monoclinic HfO2(001) ALD starting surface with 7.6 bridging hydroxyls (OH) per nm², reaction O-H* + ZnEt2 → O-ZnEt* + C2H6 (first ligand exchange), 1.06 nm² cell; r²SCAN+rVV10 (remark: this method missed its lab check on barriers); energy barrier measured from the adsorbed state 0.55 eV; saddle-point energy relative to the separated reactants -0.63 eV; reverse reaction barrier relative to the adsorbed product state 1.85 eV; effective energy barrier including the desorption step (largest climb from any state to any later state) 0.55 eV
amorphous In-Ga-Zn-O (In:Ga:Zn = 1:4:1), Zn atom (neighbours O at 1.89, 1.95, 2.07, 2.21 and 2.43 Å; H at 2.04 Å; nearest metal Ga at 2.81 Å; 2.04 Å from the defect) at interstitial H (charge 0; as H on metal; nearest metals Zn at 2.0 Å, Ga at 2.1 Å, Ga at 2.6 Å, Ga at 2.9 Å and Ga at 3.2 Å); HSE06 on r²SCAN geometries (remark: a learned potential made the glass; the isotropic part lacks core polarization; this form is never the stable one in HSE06); a_iso(⁶⁷Zn) -28.5 MHz; ⁶⁷Zn hyperfine coupling Axx (smallest-magnitude principal value) -19.8 MHz; intermediate-magnitude principal component of the zinc-67 hyperfine interaction -29.3 MHz; ⁶⁷Zn hyperfine tensor eigenvalue of greatest magnitude -36.5 MHz
a-SiO2 with a surface OH coverage of 4.1 per nm², reaction [C11H19O2]* + HfCp(NMe2)3 → NMe2* + [C11H19O2]Hf(C5H5)(NMe2)2* (HfCp(NMe2)3 = (cyclopentadienyl)tris(dimethylamido)hafnium) at a full inhibitor layer of 2,2,6,6-tetramethyl-3,5-heptanedione (enol) (bound by Hthd + OH* → C11H19O2* + H2O; 1.4 per nm²), less one molecule per cell,, 1.45 nm² cell; r²SCAN+rVV10 (remark: an unconfirmed saddle; one patch of a glass that a learned potential made; the slab has a lower form); Hf–O distance between the reacting atoms in the transition state 2.42 Å; N–Si distance between the reacting atoms in the transition state 1.92 Å; Hf–N distance between the reacting atoms in the transition state 2.46 Å; O–Si distance between the reacting atoms in the transition state 2.21 Å
N penetration into Mo(111), 1.9 N atoms/nm², from its most stable site up to 2.15 Å deep to that 2.15 to 4.3 Å deep; RPBE + harmonic transition-state theory on rescaled rev-vdW-DF2 geometries and vibrations; log10 k (k in s⁻¹) at 200 °C 2.0; log10 k (k in s⁻¹) at 300 °C 3.9; log10 k (k in s⁻¹) at 400 °C 5.3
[Ga(H3SiO4)2(H2O)4]⁺ dissolved in water, octahedral, singlet, ligand bound by 2 O, protonated at O ×6; ligand, in any protonation state: silicate; B3LYP-D4/C-PCM with no outer waters; maximum harmonic vibrational wavenumber 3811 cm-1
self-trapped holes (a peroxide at charge +2) in amorphous In-Ga-Zn oxide (In:Ga:Zn = 1:1:4), on atoms within a few Å of an O site at the top of the valence band, originally bonded to Zn at 1.90 Å, Zn at 2.00 Å, Zn at 2.04 Å, Zn at 2.05 Å; r²SCAN (remark: a learned potential made the glass; not checked against measurements, and a related check on crystals missed; one site in one model; includes a lasting rearrangement of the glass; the holes would rather be in the valence band); trap depth Ec − Et (+2/0) 1.42 eV; trap level Et − Ev (+2/0) -0.21 eV
the gas-phase oxidative addition PtCl2(CO)2 + CH4 → PtH(CH3)Cl2(CO)2; transition-state theory with Eckart tunneling on ωB97M-V//ωB97X-D3(BJ) (remark: this method missed its lab check on rates; may be far slower at low pressure); log₁₀ of the second-order rate constant (cm³ molecule⁻¹ s⁻¹) in the infinite-pressure limit at 100 °C -42.5; log₁₀ of the second-order rate constant (cm³ molecule⁻¹ s⁻¹) in the infinite-pressure limit at 200 °C -36.1; log₁₀ of the second-order rate constant (cm³ molecule⁻¹ s⁻¹) in the infinite-pressure limit at 300 °C -31.9; log₁₀ of the second-order rate constant (cm³ molecule⁻¹ s⁻¹) in the infinite-pressure limit at 400 °C -29.0
one Hf atom on free-standing graphene with a divacancy whose 4 rim atoms are replaced by N; HSE06+rVV10 on r²SCAN+rVV10 geometries (remark: not checked against measurements; leaving the opening costs more); penetration barrier through the sheet from the landing site 1.37 eV
gas-phase oxidative addition of CH3CH2I to Rh(CH2CHCH2)(CO) to form Rh(CH2CHCH2)(C2H5)I(CO); PW6B95-D3(BJ)//ωB97X-D3(BJ) (remark: the same calculation in ωB97M-V missed its lab check on activation energies; backside and radical paths weren't searched); enthalpic barrier at 298 K from infinitely separated reactants along the singlet reaction path -32.9 kJ/mol
solid In(Me)3, molecular crystal, space group P42/n, 8 formula units per primitive cell; PBE0-D4//rev-vdW-DF2 (remark: the same calculation in rev-vdW-DF2 missed its lab check on differences between like compounds; the crystal has an imaginary mode); static energy of sublimation ΔE_sub, phonons and molecular vibrations excluded 70.1 kJ/mol; sublimation enthalpy ΔH_sub at 298 K 62.0 kJ/mol; D4 dispersion correction to the static sublimation energy 54.0 kJ/mol
interstitial H in amorphous Ga-Zn oxide (Ga:Zn = 1:5), charge 0, with H bonded to Zn at 1.69 Å, Zn at 1.70 Å, and 2.44 Å from the nearest O; r²SCAN (remark: a learned potential made the glass); net Bader charge of H -0.30 e
gas-phase dissociative ionization e⁻ + SnH3(vinyl) → SnH2(vinyl)⁺ + H + 2 e⁻; CCSD(T)//ωB97X-D3(BJ) (remark: not checked against measurements); thermodynamic threshold (T = 0 K) 10.23 eV
amorphous form of Ga2O3, mean spectrum of 8 random O atoms, defect-free, quenched sample 2, 1 eV broadening, energy scale calibrated to ZnO's measured peak; r²SCAN with half a core hole (remark: such values missed their lab check; a learned potential made the glass); O K-edge onset energy (σ = 0.25 Mb) 532.98 eV; E_centroid (O K-edge XAS, 528–548 eV) 539.38 eV; O K-edge XANES peak energy (peak 1 of 2) 535.4 eV; O K-edge XAS peak position (peak 2 of 2) 538.5 eV
wurtzite ZnO with Na on 8.33% of the cation sites and In on 8.33% of the cation sites, stress-free, one quasi-random Zn40Na4In4O48 cell, single domain; r²SCAN+rVV10 (remark: this method missed its lab check); piezoelectric tensor component d33 18.6 pm/V; piezoelectric tensor component d31 -8.5 pm/V; piezoelectric tensor component d15 -15.4 pm/V; film piezoelectric modulus d33,f under substrate clamping, along c 8.25 pm/V
MoN (Pnma), H migration by the interstitial mechanism, at the highest saddle for diffusion within the (100) plane, H next to 1 N, host N displaced off the lattice sites; r²SCAN (remark: rough, from a coarse k-mesh); relaxation volume ΔV_rel 5.4 Å^3
a Si dangling bond (backed by three N) near the interface of SiO2 on Si3N4 (model 2), 2.4 Å into the amorphous Si3N4 from interface 2; HSE06 (remark: one site in one model); net spin moment of the cell at charge -1 0.00 μ_B; minimum bond length at the Si atom (Si–N bond), charge state -1 1.869 Å; IAO charge on the silicon atom (q = -1) 0.57 e